{"formula": "Ba2BeN2", "sg": "I4/mmm", "case": "+1.5% axial strain along [100] at fixed cross-section", "xc": "DFT (r2SCAN)", "remark": "doubtful", "mean electronic relative permittivity": 5.726, "long-wavelength refractive index (mean over directions)": 2.393}
{"formula": "ScZr2Al", "sg": "P4/mmm", "xc": "hybrid DFT (HSE06)", "density of states within about 0.2 eV of the Fermi level [states/eV per atom]": 0.876, "shear modulus (Hill average) [GPa]": 44.54, "Young's modulus (Hill average) [GPa]": 114.6, "elastic constant C11 [GPa]": 138.8, "elastic constant C12 [GPa]": 72.83, "elastic constant C13 [GPa]": 62.56}
{"formula": "KCdSbCl6", "sg": "P312", "case": "biaxially strained by -2% in the (0001) plane", "xc": "DFT (r2SCAN)", "lowest optical phonon at the zone centre (negative if imaginary) [cm⁻¹]": 33.43, "mean electronic relative permittivity": 3.078, "long-wavelength refractive index (mean over directions)": 1.754, "birefringence (extraordinary less ordinary index)": -0.163}
{"formula": "Pt2ZrTiS4Se4", "sg": "C2/m", "xc": "SevenNet-0+D3(BJ) (machine-learned potential)", "formation energy [eV/atom]": -0.84}
{"formula": "Hg5Sn3Se8", "sg": "R-3m", "xc": "DFT (r2SCAN)", "density of states within about 0.4 eV of the Fermi level [states/eV per atom]": 0.284}
{"formula": "Au3NbSe4", "sg": "P-43m", "xc": "DFT-PBEsol", "electron effective mass [m_e]": 0.19}
{"formula": "Zn2Hg2SeTe3", "sg": "P3m1", "case": "biaxially strained by -0.8% in the (10-10) plane", "xc": "Stillinger-Weber (force field)", "volume [Å³/atom]": 29.3}
{"formula": "Hf3ZrB4", "sg": "Cm", "xc": "DFT-PBEsol", "density of states within about 0.4 eV of the Fermi level [states/eV per atom]": 0.573, "shear modulus (Hill average) [GPa]": 155.7, "Young's modulus (Hill average) [GPa]": 369.0, "highest zone-centre vibration of the computed cell [cm⁻¹]": 628.4, "energy of mixing from HfB and ZrB in the Cmcm structure [meV/atom]": 2.950, "Poisson's ratio (Hill average)": 0.185}
{"formula": "WRuIr2", "sg": "I-4m2", "xc": "DFT-PBEsol", "volume [Å³/atom]": 14.2}
{"formula": "Mg3ZnSi2O8", "sg": "Cm", "xc": "DFT-PBEsol", "volume [Å³/atom]": 8.8}
{"formula": "PdAg4Sn", "sg": "C2/m", "xc": "BEEF-vdW", "volume [Å³/atom]": 18.9}
{"formula": "Pd2AgSn", "sg": "P4/mmm", "xc": "DFT (r2SCAN)", "formation energy [eV/atom]": -0.30}